Calculated properties

diamond cubic Si [Fd-3m], interstitial vanadium (V, which isn't a vacancy), in its lowest form at each charge by HSE (remark: the spin is unsure) => ε(+1/0) − Ev 0.98 eV, pressure derivative of the (+1/0) level position above the valence-band maximum -18 meV/GPa, pressure coefficient of EC − ε(+1/0) 1 meV/GPa
β-Si3N4 [P63/m], Ag on Si's site by r2SCAN with HSE06 band edges (remark: less sure for a partly filled d or f shell; an unsure finite-size correction; the host's gap may be too narrow) => ε(-2/-3) − Ev 3.43 eV, Ec − ε(-2/-3) 2.33 eV